Calculations on cubic Ag4TeO4S [No. 198] (10 GPa) with HSE06 yield a calculated smallest valence-to-conduction band gap at the same k-point of 2.209 eV.

Calculations on trigonal SnCd4SiO8 [No. 156] with DD-RSH-CAM yield a calculated smallest valence-to-conduction band gap at the same k-point of 3.499 eV.

With HSE06, we obtain for monoclinic Au2Rb2Cs2PAs [No. 6] a calculated smallest valence-to-conduction band gap at the same k-point of 1.519 eV.

In experiments on CaO (Fm-3m), the smallest direct gap is 6.88 eV (NaCl structure, 2 K, at X). Calculations on rock-salt CaO with GW (G0W0 from HSE06) yield a calculated smallest valence-to-conduction band gap at the same k-point of 7.121 eV.